DFT results

Compound  System  Functional  Remark  Result
a single Rh adatom on bare TiN(111), ending in Ti  -  rev-vdW-DF2  the same calculation in r2SCAN+rVV10 missed its lab check on barriers; the program warned about an electronic state  hopping barrier along the easiest diffusion direction 0.209 eV
gaseous SiBr(NMe2)2⁻  singlet, anion of: bromobis(dimethylamido)silicon  ωB97X-D3(BJ)  -  Hirshfeld charge q(Si) 0.04 e; Hirshfeld charge q(Br) -0.45 e; sum of Hirshfeld atomic charges within each NMe2 ligand -0.30 e
SiO2 (amorphous, Si:OH = 6:1, model formula Si36O75H6)  reaction Si-O + HCl → Si-Cl + H-O of one molecule with one Si-O bond, at a typical Si–O–Si linkage of 132°, breaking bond 1.64 Å, target Si bonded to 4 O, leaving O to 2 Si  r²SCAN+rVV10  barely checked against measurements; the glass is a bond-switching model; probably about 0.2 eV too low, to judge by coupled cluster on molecules; the highest of 2 saddles; includes a lasting rearrangement of the glass  transition-state energy relative to the gas-phase molecule and pristine glass 1.64 eV
adsorbed HfF4 on TMS-capped α-cristobalite SiO2(101), 2.4 O-TMS/nm² and 2.4 OH/nm²  associative (non-dissociative) adsorption at 0.61 nm⁻²  r²SCAN+rVV10  not checked against measurements; distant slab atoms move, so it may depend on the cell's size; one of several forms of this termination  Ead (negative values indicate attraction to the surface) -1.24 eV
an isolated pair of neutral Tc and Sn atoms  lowest electronic state found, relative to the separate atoms  scalar-relativistic LDA  not checked against measurements  interaction potential at an internuclear distance of 0.8 Å 592.7 eV; interaction potential at an internuclear distance of 0.9 Å 365.2 eV; interaction potential at an internuclear distance of 1 Å 234.2 eV; interaction potential at an internuclear distance of 1.1 Å 152.8 eV; interaction potential at an internuclear distance of 1.2 Å 99.79 eV; interaction potential at an internuclear distance of 1.3 Å 64.91 eV
Si(100)-(2×1), with one NH2 and one H on each dimer, and every NH2 on the same side of the row  band of the Mo-N stretch of NH bonded to Mo and Si (mixed with the Si-N stretch of NH bonded to Mo and Si; one mode per cell) at the reacting site after the step N-H* + MoO2Cl2 → N-MoO2Cl* + HCl, 1.2 nm² cell  DFT-PBEsol  not checked against measurements; the product may have lower forms; rough, from few k-points  infrared intensity per cell, sum of the two in-plane polarizations 330 km/mol
alpha-quartz GeO2  nitrogen incorporated on the oxygen sublattice, charge 0, spin 1/2, about C1 symmetry, nucleus: Ge with 3 O at 1.74 to 1.75 Å and 1 N at 1.82 Å, 1.82 Å from the atom with the most spin, mean of 2 alike  DFT-HSE06  the isotropic part lacks core polarization  isotropic component of the germanium-73 hyperfine tensor 22.6 MHz; ⁷³Ge dipolar hyperfine constant T (A∥ = a_iso + 2T) -0.55 MHz
gaseous Mo(NtBu)2Br2  name: dibromobis(tert-butylimido)molybdenum  ωB97M-V//ωB97X-D3(BJ)  -  N 2p AO contribution to the ionized MO (vertical ionization) 66 %; C 2p AO contribution to the ionized MO (vertical ionization) 11 %; Br 4p AO contribution to the ionized MO (vertical ionization) 11 %; Mo 4d AO contribution to the ionized MO (vertical ionization) 5 %; RMS radius of the vertically ionized orbital 2.3 Å
the reaction Al(CH3CH(CH2)CH3)Cl* → Al(CH3CH(CH2)CH3)* + Cl* on Al-terminated Al3Ta(110)  -  harmonic transition-state theory on r²SCAN+rVV10//rev-vdW-DF2  the same calculation in rev-vdW-DF2 missed its lab check on barriers; no saddle was found on the path  log10 of the forward rate constant in s⁻¹ at 200 °C 7.7; log10 of the forward rate constant in s⁻¹ at 300 °C 8.7; log10 of the forward rate constant in s⁻¹ at 400 °C 9.5
low-density a-InGaZnO4 model with ρ = 5.24 g·cm⁻³  O atom (bonded to 2 Ga and 1 Zn; 3.18 Å from the defect) at interstitial H (charge -1; as H on metal; nearest metals Zn at 1.6 Å, Zn at 1.8 Å, Zn at 3.3 Å, Ga at 3.4 Å and Ga at 3.7 Å)  DFT-r2SCAN  such values missed their lab check; a learned potential made the glass; usually not the lowest form at this charge  ¹⁷O quadrupole coupling C_Q (eQV_zz/h) 4.86 MHz; ηQ 0.22
Co dissolved interstitially in amorphous silicon nitride SiN:H with 20% H  charge state -1, ground-state site in each structural model, averaged over models  DFT-r2SCAN  the glass is a bond-switching model  Bader charge of Co -0.12 e; net magnetic moment (spin) 0.5 Bohr magnetons
dissociation of an isolated PdOCl molecule into PdO and Cl⁻ upon capture of a free electron  -  PBE0-D3(BJ)//ωB97X-D3(BJ)  not checked against measurements  thermochemical threshold at 0 K -0.40 eV
O⁻ formation from gaseous SbOBr2 by electron-induced ion-pair dissociation, leaving SbBr2⁺  -  CCSD(T)//ωB97X-D3(BJ)  not checked against measurements  thermochemical threshold at 0 K 9.59 eV
lone molybdenum adatom on suspended monolayer graphene with a subnanometre one-ring pore (six C atoms removed) whose 6 edge atoms are each capped by one fluorine atom  -  rev-vdW-DF2 on r²SCAN+rVV10 geometries  not checked against measurements; a trap on the path costs more to leave; the highest hop lies on one face, not in the crossing  trans-sheet penetration energy barrier measured from the as-landed position 0.87 eV
Si0.5Ge0.5(100), with OH on each dimer's Si and H on its Ge, on alternate sides of the row  etch step (*Ge)2(*GeH)Si(OH) + HF(g) + HF(g) → (*Ge)2(*GeH)SiF + HF(g) + H2O(g) (HF replacing OH, with a second HF as the proton's relay), at the Si that starts bonded to O at 1.66, Ge at 2.39, Ge at 2.39 and Ge at 2.46 Å, whose 1.66 Å bond breaks, 1.22 nm² cell  r²SCAN+rVV10  one random arrangement of the alloy  newly formed Si–F bond distance in the product state 1.61 Å
Ru(0001) with a quarter monolayer of atomic oxygen adsorbed at hcp hollows in a (2×2) arrangement  Cl atom (bonded to 3 Ru of the surface) of the adsorbed product of the step MoO2Cl2 → MoO2Cl* + Cl*, surface coverage 0.99 nm⁻²  r²SCAN ΔSCF on r²SCAN+rVV10 geometries  not checked against measurements; the product may have lower forms  Cl 2p3/2 CLS vs. Mo-bonded Cl in gas-phase MoO2Cl2 (WF of the adsorbate-free surface added) -2.80 eV; ΔBE_initial(Cl 2p3/2) vs. Cl bonded to Mo in MoO2Cl2(g), with Φ of the adsorbate-free surface added 0.27 eV; core-hole screening part of the Cl 2p3/2 CLS relative to Cl bonded to Mo in an isolated MoO2Cl2 molecule, with the pre-adsorption surface work function added to the binding energy -3.07 eV
Ne + Te system (two neutral atoms in free space)  energetically lowest electronic state obtained  scalar-relativistic r²SCAN  -  highest occupied molecular orbital energy at a separation of 1.1 Å -5.04 eV; highest occupied molecular orbital energy at a separation of 1.2 Å -4.99 eV; highest occupied molecular orbital energy at a separation of 1.3 Å -5.00 eV; highest occupied molecular orbital energy at a separation of 1.4 Å -5.05 eV; highest occupied molecular orbital energy at a separation of 1.5 Å -5.11 eV; highest occupied molecular orbital energy at a separation of 1.6 Å -5.19 eV
gas-phase dissociative electron attachment e⁻ + c-C3F6O → C2F3O (SMILES F[C]1OC1(F)F) + CF3⁻  parent molecule: hexafluoropropylene oxide  ωB97M-V//ωB97X-D3(BJ)  not checked against measurements  thermochemical threshold at 0 K 2.44 eV
Ce-substituted Pca2₁ ZrO2, 6.25% of cation sites  film constrained in plane to the (111) net of the polar phase, biaxially strained by -1%, own lowest-energy orientation, alloy modeled by one Zr30Ce2O64 SQS  r²SCAN+rVV10  not checked against measurements  pseudocubic short-axis length 5.074 Å; pseudocubic lattice parameter bpc, with apc ≤ bpc ≤ cpc 5.099 Å; maximum pseudocubic lattice parameter 5.261 Å
gaseous Co(MeCp)H  name: hydrido(methylcyclopentadienyl)cobalt  ωB97M-V//ωB97X-D3(BJ)  not checked against measurements  adiabatic ionisation energy to the rearranged cation 7.26 eV; vertical first electron affinity 0.81 eV; adiabatic electron affinity 1.03 eV; vertical photodetachment energy of the anion 1.01 eV
hydroxylated (001) surface of anatase TiO2 with 4.7 terminal OH groups per nm²  surface O atom (bonded to H and Ti; accepting an H bond from O, donating an H bond to O; 0.1 Å below the surface's top heavy atom; O-Ti 1.84 Å; one of 3 alike)  HSE06 ΔSCF on r²SCAN+rVV10 geometries  the real surface's full reconstruction is left out  binding energy Eb of the oxygen 1s level with respect to the vacuum level on a scale anchored to one measured peak 537.01 eV; XPS chemical shift of O 1s from the substrate component 1.26 eV
Cu on the Al site at the coincidence interface between Al3Sc(111) and Ti-terminated TiN(111)  area per solute 0.87 nm², supercell with 1:4 surface cells, rotation angle 0°, in-plane strains in TiN of -3.4% and -3.4%  RPBE  the same calculation in r2SCAN missed its lab check; an idealized interface, with no sites tried inside the TiN; the conductor would break within itself first  change in ideal work of separation per segregant atom, Rice-Wang thermodynamic model, segregant on the Al3Sc fracture surface (negative if embrittling) 0.26 eV
a-In–Ga–Zn–O with cation ratio In:Ga:Zn = 3:1:2  In atom (with a share of the trapped electrons; neighbours O at 2.13, 2.17 and 2.30 Å; nearest metal Ga at 2.59 Å; 5.25 Å from the defect) at an O vacancy holding one H (charge -1; as H on metal; the missing O was bonded to 2 In and 1 Ga; nearest metals In at 2.0 Å, In at 2.3 Å, Ga at 2.4 Å, Ga at 3.0 Å and Zn at 3.5 Å)  LAK on r²SCAN geometries  such values missed their lab check, which had only other elements; a learned potential made the glass; metals trap two of the electrons, and in HSE06 such forms are almost never as stable as charge +1  ¹¹⁵In quadrupole coupling C_Q (eQV_zz/h) -419 MHz; ηQ 0.58
amorphous Si3N4 with 4.3 NH2 and 4.3 NH per nm²  reaction N-H* + HfCl4 → N-HfCl3* + HCl at a full inhibitor layer of pivalic acid (bound by tBuCOOH + NH2* → C5H9O2* + NH3; 3.4 per nm²), 1.16 nm² cell, gas at 10 Pa  transition-state theory on r²SCAN+rVV10  not checked against measurements; from a constrained structure, not a true saddle; its edge-sharing tetrahedra may be unusually reactive; one patch of a glass that a learned potential made; the slab has a lower form; with estimated vibrations  Arrhenius activation energy for reaction from the adsorbed state (250 °C) 3.37 eV; base-10 logarithm of the Arrhenius A factor for reaction from the adsorbed precursor state in s⁻¹ at 250 °C 10.8; log10 of the forward rate constant from the adsorbed state (s⁻¹) at 250 °C -21.7; log10 of the probability of reaction per gas-surface collision at 250 °C -35.6